[GGA-PBE] Ge₃Sn (R3m), +3% strain along the [11-20] axis, no transverse cell relaxation: mean distance to the closest neighbouring atom = 2.561 Å, distance from germanium to the closest atom in its first coordination shell = 2.508 Å, distance from Ge to its farthest first-shell neighbor = 2.702 Å
[GGA-PBEsol] Zr2HfCN2 (I4/mmm), on the lattice of Ti2HfCN2: mean distance to the closest neighbouring atom = 2.146 Å, ⟨d⟩ from the Zr site to its 6 NNs = 2.182 Å
[GGA-PBEsol] Ga2PAs (R3m), on the lattice of In2PAs: mean distance to the closest neighbouring atom = 2.562 Å, ⟨d⟩ from the Ga site to its 4 NNs = 2.591 Å
[GGA-PBEsol] TaWSi₄ (Cmmm), -2.25% strain along the [001] axis, no transverse cell relaxation: mean distance to the closest neighbouring atom = 2.595 Å, distance from silicon to the closest atom in its first coordination shell = 2.592 Å, distance from Si to its farthest first-shell neighbor = 2.669 Å